Formula; Symmetry; Case; Theory; Remark; Result
C10H8N2; P21/c, monoclinic; at p = 4.5 GPa; r²SCANh; -; calculated band gap 3.72 eV
C13H16Ru; P212121, orthorhombic; at p = 8 GPa; HISS; -; calculated band gap 4.49 eV
Ta3CrW2C3; P3m1, trigonal; -; LDA; doubtful: it includes the strain energy of another functional's geometry; formation energy -0.36 eV/atom
Y6As2SbBi3; C2/m, monoclinic; -; MS1; -; calculated band gap 0.00 eV
C3H9ClSi; P21/m, monoclinic; +1% equibiaxial strain in (100); SG4; doubtful; hole mass (harmonic mean over directions) 2.281 m_e
Co3FeNi4; Cm, monoclinic; -; PET-OMat-S (machine-learned potential); without LO-TO splitting; highest zone-center phonon frequency 288 cm-1
Fe2Pt3Pd7; C2/m, monoclinic; -; optB86b-vdW; doubtful: it includes the strain energy of another functional's geometry; formation energy -0.10 eV/atom
PbSnSe2; P-1, triclinic; -; HSE12; -; calculated smallest direct gap 1.281 eV
Rb2FeSe2O6; R-3m; -; PBEsol; -; bulk modulus 56 GPa
BaAg2GeSi; I4mm; -; PBEsol; -; density of states within about 0.2 eV of the Fermi level 0.363 states/eV per atom
CuIn4; Im-3m, cubic; -; LDA; -; formation energy 0.06 eV/atom
NbCo6Ti5; Cmmm; at 4 GPa; PBEsol; -; net magnetic moment 0.36 μB/atom
Li6PO5Cl; F-43m; -; LDA; doubtful; hole mass (harmonic mean over directions) 2.581 m_e
NbAg2; Immm, orthorhombic; -; MS-PBEl; -; "density of states within about 0.2 eV of the Fermi level 0.439 states/eV per atom; mean Fermi velocity 4.207 10⁵ m/s"
Nb4Mo; I4/m, tetragonal; -; PBEsol; -; density of states within about 0.2 eV of the Fermi level 1.123 states/eV per atom
CsLaS2; R-3m; -; PBEsol; doubtful; hole mass (harmonic mean over directions) 0.763 m_e
Sr6ZnAl; Cmmm, orthorhombic; -; LDA; -; volume 36.6 Å³/atom
CaZrSeO6; P312, trigonal; -; HSE06; -; formation energy -2.17 eV/atom
inverse Heusler Fe2CoGe; -; -; SevenNet-0 (machine-learned potential); -; "longitudinal speed of sound in a polycrystal 5.024 km/s; transverse speed of sound in a polycrystal 1.565 km/s; elastic Debye temperature 233.4 K"
C2CdN2Se2; P21/c, monoclinic; -; r2SCAN; -; calculated band gap 3.04 eV
DyGaH4F2; I4/mmm, tetragonal; -; PBEsol; -; volume 15.1 Å³/atom
C6H11NO2; P-1, triclinic; under uniaxial strain of +0.5% in the [010] direction; PET-MAD-S 1.6+D3(BJ) (machine-learned potential); doubtful: a label or description may not fit the structure that was computed; uniaxial stress, positive in tension 0.019 GPa
HfVNi4Si4; Cmmm, orthorhombic; fixed HfZrNi4Si4 cell; r2SCAN; -; "mean distance to the nearest neighbour 2.377 Å; mean distance from the V site to its 16 nearest neighbours 2.964 Å"
Ca3Cu7MgZn; R-3m; R-3m order with 100% unlike pairs; PET-OMat-S (machine-learned potential); -; bulk modulus 63 GPa